First-principles data

BaLaAlTe4 [#11]; r2SCAN+rVV10; electrons per atom (filled shells, Ba 5p) 6.0; band centre from the valence band top (filled shells, Ba 5p) -13.74 eV; electrons per atom (filled shells, La 5d) 1.8; electrons per atom (filled shells, La 4f) 0.2; band centre from the valence band top (filled shells, La 4f) -1.51 eV; electrons per atom (filled shells, Al 3p) 1.9